## Mg4Si3GeN8 (space group P1, No. 1), uniaxially strained by +2.4% along [010], zero transverse strain
PBE0 results
calculated band gap E_g: 5.63 eV

## IrV4 (space group C2/m, No. 12)
HSE06 results
calculated band gap E_g: 0.00 eV

## InSc2Mg (space group Cmcm, No. 63)
PET-OMAD-S (machine-learned potential) results
lowest zone-center optical phonon frequency (negative if imaginary): 55.87 cm^-1

## Ba2CrNbS4O2 (space group I4/mmm)
LAK results
remark: not the ground state; doubtful: it includes the strain energy of another functional's geometry
ΔE_mix vs. Fm-3m Ba2CrNbO6 and Fm-3m Ba2CrNbS6: 38.30 meV per atom